Calculated properties

Compound & Symmetry & Method & Volume [Å³ per atom] \\
\hline
BaCuMnS₃ & P2₁/m & DFT (PBEsol) & 19.9 \\